## diamond-cubic Ge (space group Fd-3m), As on Ge's site next to interstitial F, at the measured lattice, charge 0, C3v symmetry, atom: the defect's F, with 4 Ge as neighbours
r²SCAN results
remark: the cell may be too small
on-site force constant along the stiffest axis (all other atoms fixed): 6.74 eV/Å²
second-largest eigenvalue of the single-atom Hessian (all other atoms frozen): 3.58 eV/Å²
on-site IFC (softest axis, other atoms fixed): 3.54 eV/Å²

## amorphous In-Ga-Zn oxide (In:Ga:Zn = 1:3:6), O atom (bonded to 1 In and 3 Zn; 2.61 Å from the defect) at an O vacancy (charge 0; the missing O was bonded to 1 Ga and 3 Zn; nearest metals Zn at 1.4 Å, Ga at 1.6 Å, Zn at 2.4 Å, Zn at 2.6 Å and Zn at 3.3 Å)
HSE06 on r²SCAN geometries results
remark: such values missed their lab check; a learned potential made the glass; includes a lasting rearrangement of the glass
¹⁷O quadrupole coupling C_Q (eQV_zz/h): 2.60 MHz

## reaction Si2Cl6* → 2 SiCl3* on Si-terminated IrSi(011) (axes b < a < c) precovered with 5.1 F per nm², surface cell area 1.57 nm²
RPBE//rev-vdW-DF2 results
remark: only an estimate, as no saddle converged; the clean surface's value is doubtful
ETS(covered) − ETS(clean), both relative to the gas phase: 2.12 eV

## GeH2(GeH3)-H germanium model cluster with its Ge-H bond oxidized by H2O2 + HCl in aqueous solution, 3 extra explicit H2O, preassociated etchant at 1 mol/L, concerted oxidation
ωB97M-V/SMD//B3LYP-D4 results
remark: this method missed its lab check; the change with temperature is unreliable; B3LYP-D4 and ωB97M-V disagree, so the saddle may be misplaced; probably too high, as this functional overestimates saddles with a long O-O bond; ωB97M-V's barriers for Ge and SiGe are far above those from measured etch rates
ΔG‡ at 80 °C (maximum rise in G from the reactants or any prior minimum): 137.8 kJ mol⁻¹
log10 of the per-bond transition state theory rate in s⁻¹ at 80 °C with 1 M preformed etchant complex: -7.5

## reaction in water in which HO2⁻ retains its O–O bond while cleaving the Si–N bond of a Si(CH3)3-NHSiH3 cluster used to model SiCN, with 3 extra water molecules treated explicitly, 1 mol L⁻¹ etchant, direct pathway involving no adduct
PBE0-D3(BJ)/SMD//B3LYP-D4 results
remark: this method missed its lab check; ωB97M-V's Si-N barriers are far below those from measured etch rates
ΔG‡ at 25 °C (maximum rise in G from the reactants or any prior minimum): 85.1 kJ mol⁻¹
log10 of the Eyring rate constant per bond (s⁻¹) at 25 °C and 1 M etchant: -2.1

## gas-phase protolysis Hf(N(CH3)2)4 + (CH3)3CNH2 → Hf((CH3)3CNH)(N(CH3)2)3 + HN(CH3)2
transition-state theory with Eckart tunneling on ωB97M-V//ωB97X-D3(BJ) results
remark: this method missed its lab check on rates
common logarithm of the high-pressure limiting rate coefficient in cm³ molecule⁻¹ s⁻¹ at 100 °C: -16.9
common logarithm of the high-pressure limiting rate coefficient in cm³ molecule⁻¹ s⁻¹ at 200 °C: -16.7
common logarithm of the high-pressure limiting rate coefficient in cm³ molecule⁻¹ s⁻¹ at 300 °C: -16.6
common logarithm of the high-pressure limiting rate coefficient in cm³ molecule⁻¹ s⁻¹ at 400 °C: -16.4

## cubic HfN (space group Fm-3m), Pd in an interstitial position (Pd_i)
optB86b-vdW on r²SCAN geometries results
remark: not checked against measurements; it pushes an atom of N off its site
solution energy of Pd relative to bulk Pd: 8.65 eV

## cubic SiC (space group F-43m), substitutional Cr on the Si site at the Si core of a Lomer dislocation, Burgers vector 1/2⟨110⟩, line along ⟨110⟩, glide plane (001), core structure: 5/7 ring, one defect per 12.3 Å of line
r²SCAN results
remark: not checked against measurements; the crystal between the cell's cores is strongly sheared
core-site defect level (0/-1) above bulk Ev: 1.40 eV
charge transition level ε(+1/0) in the bulk, relative to the VBM: 0.07 eV

## amorphous In-Ga-Zn oxide (In:Ga:Zn = 2:1:1), Zn atom (bonded to 4 O; 2.52 Å from the defect) at an O vacancy with one H 2.9 Å away (charge -1; as H on metal; the missing O was bonded to 2 In, 1 Ga and 1 Zn; the metals nearest to the vacant site are Ga at 1.6 Å, In at 1.9 Å, Zn at 2.3 Å, In at 2.3 Å and Zn at 3.0 Å)
r²SCAN results
remark: not checked against measurements; a learned potential made the glass; it may ionize in a larger cell; metals trap two of the electrons, and in HSE06 such forms are almost never as stable as charge +1; without the cell's charged background, about 0.2 eV higher per unit of positive charge; with the core hole its sign may differ
Zn 1s binding energy shift in the initial-state approximation, relative to the Zn mean in the pristine film: -0.07 eV
initial-state contribution to the Zn 1s binding energy shift, referenced to the same atom with no defect present: 0.06 eV

## non-crystalline In–Ga–Zn oxide with [In]:[Ga]:[Zn] = 1:4:1, Ga atom (bonded to 4 O; 2.39 Å from the defect) at interstitial H (charge -1; as H on metal; nearest metals Zn at 1.6 Å, Ga at 1.8 Å, Ga at 2.4 Å, Ga at 2.8 Å and Ga at 2.9 Å)
r²SCAN results
remark: such values missed their lab check; a learned potential made the glass; usually not the lowest form at this charge; includes a lasting rearrangement of the glass
nuclear quadrupole coupling constant C_Q of ⁷¹Ga: -6.6 MHz
EFG tensor asymmetry: 0.74

## solid La(thd)3(bipy), P-1 molecular solid, 2 f.u. in each primitive cell, hypothetical packing borrowed from the analogous dysprosium compound
r²SCAN+rVV10//rev-vdW-DF2 results
remark: the same calculation in rev-vdW-DF2 missed its lab check on differences between like compounds
sublimation energy excluding zero-point and thermal contributions: 225.1 kJ mol⁻¹
molar sublimation enthalpy Δ_subH_m(298 K): 220.7 kJ mol⁻¹

## the reaction Si3H8* → SiH3SiH2SiH2* + H* on Co/Si-terminated CoSi(100) precovered with 1.9 (EtCp) per nm², 1.56 nm² cell
harmonic transition-state theory on r²SCAN+rVV10//rev-vdW-DF2 results
remark: the same calculation in rev-vdW-DF2 missed its lab check on clean surfaces' barriers; it may split as it lands; the barrier may be too low, as DFT didn't follow the whole path; the slab's lower magnetic state isn't used
log10(k1/s⁻¹), forward step, T = 200 °C: 8.3
log10(k1/s⁻¹), forward step, T = 300 °C: 9.2
log10(k1/s⁻¹), forward step, T = 400 °C: 9.9

## monoclinic ZrO2, Sr on the Zr site (SrZr), charge -1, spin 1/2, about C1 symmetry, nucleus: Zr with 7 O at 2.03 to 2.44 Å, 2.04 Å from the atom with the most spin
r²SCAN on HSE06 geometries results
remark: this charge is never the stable one; the isotropic part lacks core polarization; in a test radical the isotropic part was over 25% off the all-electron value
⁹¹Zr dipolar hyperfine term T (A∥ = a_iso + 2T): 0.71 MHz

## oxidation of the Si-H bond of Si(SiH3)2F-H by H2O2 in F⁻-containing aqueous solution, Si(SiH3)2F-H modelling Si, 3 additional explicit water molecules, 1 M preassociated etchant, stepwise oxidation
ωB97M-V/SMD//B3LYP-D4 results
remark: this method missed its lab check; no saddle was found, so a constrained structure stands in for it
electronic energy of TS1 (Si–O bond formation and H transfer) relative to the separated reactants: -12.5 kJ mol⁻¹

## EtOH adsorbed on hydroxylated tetragonal SrTiO3(001), SrO-ended, with 3.3 OH that bridge two Sr and 3.3 lattice OH per nm², coverage 0.83 per nm², intact
ωB97M-V//r²SCAN+rVV10 results
remark: not checked against measurements; the real surface's reconstruction is left out; the surface is metastable, as it has a lower form; at best metastable, as a reacted form is lower in r2SCAN+rVV10
adsorption energy (negative if bound): -1.12 eV

## N vacancy near the interface of Si3N4 on polar GaN surfaces, GaN side of interface 2, the N-face (000-1) of GaN facing Si3N4, 0.8 Å in, 3 Ga and 1 Si neighbours
HSE results
remark: one site in one model
net magnetic moment (spin only) in charge state 0: 1 Bohr magnetons
minimum cross-vacancy Si-Ga distance, q = 0: 2.52 angstrom
largest Hirshfeld atomic magnetic moment, on Ga, in charge state 0: 0.17 Bohr magnetons

## surface step Rh(CH2CHCHCH2)* + O* → Rh* + CH2CHCH(CH2)O* on the Rh(100) surface
rev-vdW-DF2 results
remark: this method missed its lab check; an earlier saddle may be higher
activation barrier from reactants adsorbed at infinite separation: 1.82 eV

## α-cristobalite SiO2(101) with 4.9 NH2 per nm², etch step (*O)3Si(NH2) + HCl(g) → (*O)3SiCl + NH3(g) (HCl replacing NH2), 1.63 nm² surface cell
RPBE//r²SCAN+rVV10 results
remark: not checked against measurements; the surface is metastable, as it has a lower form
relative energy of the separated products (separated reactants = 0): -0.27 eV
E(separated products) − E(separated reactants) at the best site found: -0.33 eV
final-state energy relative to the separated reactants (products still adsorbed): -0.26 eV
E_des of the gaseous product: -0.01 eV

## wurtzite GaN (space group P63mc), Ca on Ga's site next to Cd on Ga's site, charge +1, spin 3/2, about C1 symmetry, nucleus: Cd with 4 N at 2.12 to 2.17 Å, part of the defect, 4.01 Å from the atom with the most spin
PBEsol on HSE06 geometries results
remark: a state with opposed spins is lower; the ground state is unsure; the isotropic part lacks core polarization
isotropic hyperfine parameter a(¹¹¹Cd): 92.2 MHz
¹¹¹Cd dipolar hyperfine constant A_dip (A∥ = A_iso + 2A_dip): 0.69 MHz

## argutite (GeO2), oxygen divacancy (VO–VO), q = +1, S = 1/2, ~C_2h
r²SCAN on HSE06 geometries results
sum of Ge atomic spin populations: 0.59 electrons
sum of O atomic spin populations: 0.41 electrons

## diamond cubic Si (space group Fd-3m), Al on Si's site next to Te on Si's site, in its lowest form at each charge
DD-r²SCAN results
ΔV_rel (q = +1, EF = EV): 17.6 Å³
relaxation volume in charge state +1 with the Fermi level at the conduction band minimum: 14.8 Å³
change in formation energy per unit tensile biaxial strain in the (001) plane for charge state +1 with the Fermi level at the valence band maximum: -137 meV/%
minimum ∂E_form/∂ε over orientations, uniaxial tension along [110] with lateral relaxation, charge state +1, Fermi level at Ev: -70 meV/%
max ∂E_form/∂ε for [110] uniaxial stress, tension positive, maximum taken over orientations, charge state q = +1, εF = VBM: -59 meV/%

## gaseous BMe2Ph⁺, doublet, cation of: dimethyl(phenyl)borane
ωB97X-D3(BJ) results
ZPE correction: 4.544 eV

## CH3N(CH2)CH2CH2N(CH3)CH3 adsorbate on the Co/Si-terminated CoSi2(110) facet
RPBE//rev-vdW-DF2 results
remark: the same calculation in rev-vdW-DF2 missed its lab check
E_form (ref. CH4(g), NH3(g), H2(g)): 7.68 eV

## amorphous InGaZnO4 surface with 6.9 OH groups per nm², band of the antisymmetric C-H stretch of CH3 bonded to Ga (4 modes per cell) at the reacting site before the step O-GaMe2* + H2O → O-GaMe(OH)* + CH4 (earlier: GaMe3 binds at O-H and loses Me as CH4), cell area 1.2 nm²
rev-vdW-DF2 results
remark: one small patch, and a learned potential made the glass
average bond length for the stretching mode: 1.101 angstrom

## (010)-oriented monoclinic HfO2 between two (001)-oriented TiN electrodes with O added at an areal density of 7.5 nm⁻², O atom (bonded to 1 Al at 1.83 Å and 2 Hf at 2.02 to 2.19 Å; bonded to the added Al; 1.9 Å into the monoclinic HfO2(010) from the electrode's outer plane) at Al on Ti's site (in the electrode's outer plane) in a stack
LAK ΔSCF on r²SCAN geometries results
remark: atoms' shifts narrowly missed their lab check; one small model of the interface
change in the same atom's O 1s binding energy on introducing the defect: 0.14 eV

## single Ni adatom on 3% biaxially tensile-strained Pt(111)
GGA-PBEsol results
remark: not checked against measurements
Ed (hopping, easiest direction): 0.298 eV

## β-ZrF4(-111), reaction ZrH3* + F* + SiH4(g) → ZrH4* + SiH3F(g) at a top Zr atom (originally bonded to 6 F), 1.80 nm² cell
ωB97M-V//r²SCAN+rVV10 results
remark: not checked against measurements
reaction energy for uptake of the ligand: 0.36 eV

## yttrium-doped tetragonal Hf0.75Zr0.25O2 (space group P42/nmc) with Y on 12.5% of its cation sites and compensating vacancies on 3.12% of its O sites, relaxed lattice parameters and positions (zero stress), one Hf21Zr7Y4O62 SQS, no configurational averaging
DFT-LDA results
remark: the same calculation in r2SCAN+rVV10 missed its lab check
energy relative to the polar o-phase (Pca2_1): -22.7 meV per formula unit

## polar orthorhombic (Pca21) ZrO2 with N on 3.12% of the anion sites and compensating vacancies on 1.56% of the O sites, (111) film at -2% biaxial strain, Zr32O61N2 cell, uniform polarization reversal with oxygen crossing the cation planes, through Pbcm
GGA-PBEsol results
remark: not checked against measurements
energy barrier for polarization reversal: 135.9 meV per formula unit
energy of the switched state relative to the initial state, with the dopant sites unchanged: 17.3 meV per formula unit
spontaneous polarisation along c, taken as half the switched charge: 66.7 μC/cm2

## clean Co(0001), Si atom (bonded to 3 Co of the surface) of reacted SiI4 (split into Si (on Co) and 4 × I (on Co)), surface coverage 1.19 nm⁻²
RPBE ΔSCF on r²SCAN+rVV10 geometries results
remark: not checked against measurements; other products may be lower
shift in Si 2p3/2 core ionisation energy (binding energy plus adsorbate-free surface work function) relative to silicon attached to 4 I in SiI4 gas: -4.67 eV

## one Br atom on free-standing graphene with a four-atom hole (one C and its three neighbours) whose 6 rim atoms each carry one H
RPBE-D3(0) on r²SCAN+rVV10 geometries results
remark: r2SCAN+rVV10 missed the one such barrier measured; partly strain, at r2SCAN+rVV10's lattice constant
saddle-point energy for passage through the sheet relative to the isolated atom: 0.71 eV
energy relative to ½ Br2 at the transition state for passing through: 1.83 eV
energy relative to an adatom on the pristine sheet, at the transition state for passing through: 1.52 eV

## anatase TiO2 (space group I41/amd), Mn on the Ti site (MnTi), +1 charge state, spin-2, near-Cs symmetry
DD-PBE0 on HSE06 geometries results
remark: a lower, rearranged state exists; a state with opposed spins is lower; the ground state is unsure
sum of Mn atomic spin populations: 2.77 electrons
sum of O atomic spin populations: 1.22 electrons
sum of Ti atomic spin populations: 0.01 electrons